* monoclinic KNaTeBr4Cl2 (C2, monoclinic): LDA (remark: doubtful: it includes the strain energy of another functional's geometry) enthalpy of mixing ΔH_mix from the P312 end members KNaTeBr6 and KNaTeCl6 -1.031 meV per atom